single Mg atom on freestanding pristine monolayer GaS was studied in RPBE on r2SCAN+rVV10 geometries (remark: the same calculation in r2SCAN+rVV10 missed its lab check; the highest hop lies on one face, not in the crossing), where its relative energy of the permeation transition state (reference: isolated atom) equals 1.56 eV.
one Zr atom on free-standing monolayer 1H-MoSe2 with one Se vacancy in the upper face was studied in RPBE on r2SCAN+rVV10 geometries (remark: the same calculation in r2SCAN+rVV10 missed its lab check; the highest hop lies on one face, not in the crossing), where its relative energy of the permeation transition state (reference: isolated atom) equals -1.62 eV and its transition-state energy of through-layer migration, adatom on the pristine layer as reference equals 0.27 eV.